DFT results

1. ordered In0.6Al0.4P0.4Sb0.6 [R3m]: r2SCAN volumetric mass density 4.745 g/cm³, average nearest-neighbor distance 2.607 angstrom, lattice parameter a 4.320 angstrom, unit-cell edge length c 53.63 angstrom, mean bond length between the In site and its 4 nearest neighbours 2.738 angstrom
2. ordered AlP0.25As0.5Sb0.25 [P-42m], +2.4% strain applied along the [110] axis: PBEsol softest optical mode frequency at q = 0 (negative if unstable) 81.01 cm⁻¹, mean phonon thermal conductivity κph at a temperature of 300 K 32.43 W m-1 K-1, κL perpendicular to c at 300 K 32.26 W m-1 K-1, c-axis component of the lattice thermal conductivity tensor at 300 K 32.78 W m-1 K-1, lattice thermal conductivity (κxx + κyy + κzz)/3 at 300 K with one isotope per element 32.97 W m-1 K-1
3. Ni3IrSc2 [R-3m]: PBEsol (remark: without LO-TO splitting) highest optical phonon frequency at Γ 337 cm⁻¹
4. Cd3SSe2 [Cc]: GAM cell volume per atom 30 A^3/atom
5. TaWS2Se2 [P-6m2]: rVV10 K0 53 GPa
6. Al2VTi5C4 [P-3m1]: MACE-MPA-0 (machine-learned potential) elastic constant C44 98.56 GPa, Poisson's ratio from the Hill-averaged bulk and shear moduli 0.218, longitudinal sound velocity vl (polycrystalline) 8.185 km/s, transverse elastic wave velocity in the polycrystal 4.916 km/s, Debye temperature from elastic constants 698.2 K
7. ZrGe2O6 [P-31m]: mTASK directional harmonic mean hole mass ⟨1/mh*⟩⁻¹ 1.890 mₑ
8. paramontroseite vanadium(IV) oxide [Pnma], shear strain of +1.8% between the [001] and [100] directions: PET-OMat-S (machine-learned potential) (remark: doubtful: it relaxed to a cell whose proportions differ from the given one's by over 8%) softest optical mode frequency at q = 0 (negative if unstable) 74.57 cm⁻¹
9. ordered In0.2Ga0.2Al0.6As [Imm2], at the lattice parameters of InGaAl3P5: PBEsol (remark: doubtful) mean electronic dielectric constant ε∞ 10.24, long-wavelength index of refraction (isotropic average) 3.200
10. ordered Ga0.2Al0.8As [I-4m2]: optB86b-vdW E_form -0.5 eV atom⁻¹
11. AlLaSi [P-6m2]: RPA@r2SCAN (remark: doubtful: it includes the strain energy of another functional's geometry) E_form -0.7 eV atom⁻¹
12. AgHSe [Aem2], (100)-plane biaxial strain: +1%: r2SCAN+D3(BJ) strain energy 0.329 meV per atom, average in-plane normal stress (+ tensile, − compressive) 0.258 GPa
13. ordered Ga0.625Al0.375Te0.125Se0.875 [P3m1], (0001)-plane biaxial strain: -2.25%: rVV10 theoretical direct gap Eg,dir 0.278 eV
14. Sn2CdPbSe4 [P2/m], (001)-plane biaxial strain: +1.6%: PET-OMAD-S (machine-learned potential) strain energy 2.281 meV per atom, average in-plane normal stress (+ tensile, − compressive) 0.904 GPa
15. MgCa2PAs [Cmc21], (010)-plane biaxial strain: +2.4%: r2SCAN lattice parameter a 4.320 angstrom, unit-cell parameter b 15.69 angstrom, unit-cell edge length c 7.461 angstrom, volumetric mass density 2.763 g/cm³, average nearest-neighbor distance 2.724 angstrom, shortest center-to-vertex distance in the Mg coordination polyhedron 2.551 angstrom
16. WNbTa2C2 [P3m1]: r2SCAN intrinsic resistivity at 300 K 17 μΩ cm
17. AlNaSe2 [C2/c]: PET-OMat-S+D3(BJ) (machine-learned potential) (remark: doubtful: it relaxed to a cell whose proportions differ from the given one's by over 8%) softest optical mode frequency at q = 0 (negative if unstable) 86.65 cm⁻¹
18. ZnCd2CaTe4 [R3m]: PBEsol cell volume per atom 34 A^3/atom
19. MgBa2B2O6 [R-3m]: r2SCAN softest optical mode frequency at q = 0 (negative if unstable) 62.03 cm⁻¹, mean phonon thermal conductivity κph at a temperature of 300 K 3.381 W m-1 K-1, κL perpendicular to c at 300 K 3.845 W m-1 K-1, lattice thermal conductivity (κxx + κyy + κzz)/3 at 300 K with one isotope per element 3.404 W m-1 K-1
20. Al4BNPAs3 [Cm]: HSE06 theoretical direct gap Eg,dir 0.490 eV, directional harmonic mean hole mass ⟨1/mh*⟩⁻¹ 0.437 mₑ
21. HfSH2 [R-3m]: PET-OMAD-S+D3(BJ) (machine-learned potential) E_form -1.0 eV atom⁻¹
22. NiNbGe [P-62m]: PET-OMat-S (machine-learned potential) (remark: without LO-TO splitting) highest optical phonon frequency at Γ 283 cm⁻¹
23. RbGeO6I [P312]: r2SCAN E_form -1.2 eV atom⁻¹
24. Ta2AlScO8 [P2/m]: PET-OMAD-S (machine-learned potential) K0 207 GPa
25. GaIn5Sb6 [C222]: r2SCAN cell volume per atom 34 A^3/atom
26. SrCaRhGa [R3m]: PBEsol K0 30 GPa
27. AlNiPtHf [F-43m]: LDA theoretical VBM–CBM gap 0.0 eV
28. ordered AlP0.75As0.25 [R-3m]: HSE12s (remark: without LO-TO splitting) highest optical phonon frequency at Γ 390 cm⁻¹
29. Pt3Hf2 [I4/mmm]: PET-OMat-S (machine-learned potential) cell volume per atom 18 A^3/atom
30. GaLa2SbTe6 [Cm]: rVV10 softest optical mode frequency at q = 0 (negative if unstable) 15.61 cm⁻¹
31. ordered Ga0.625Al0.375N [R3m]: PBEsol E_form -0.9 eV atom⁻¹
32. AlZn2NaTe4 [I-42m]: PBEsol K0 39 GPa